DFT results

| Formula | Symmetry | Method | Result |
|---|---|---|---|
| LaIrPt | P-6m2 | r²SCAN | lanthanum 5d density of states at the Fermi energy per eV per lanthanum atom 0.024; lanthanum 4f density of states at the Fermi energy per eV per lanthanum atom 0.013; iridium 5d density of states at the Fermi energy per eV per iridium atom 0.45; platinum 5d density of states at the Fermi energy per eV per platinum atom 0.22 |
| TlAg2MoCl8 | P-1 | HSE06 | theoretical lowest direct bandgap 1.81 eV |
| CsMoP2O7 | P21/c | r2SCAN+U | elastic modulus c44 23.2 GPa; elastic modulus c55 26.9 GPa; elastic modulus c66 70.8 GPa; elastic modulus c15 0.8 GPa; elastic modulus c25 2.3 GPa; elastic modulus c35 6.6 GPa |
| Ga2GeO4 | Ama2 | r²SCAN | Ga 4s orbital occupancy per atom 0.5; Ga 4s-band center vs. VBM (occupied states) -6.50 eV; Ga 4p orbital occupancy per atom 0.8; Ga 4p-band center vs. VBM (occupied states) -4.09 eV; Ge 4s orbital occupancy per atom 1.5; Ge 4s-band center vs. VBM (occupied states) -4.34 eV |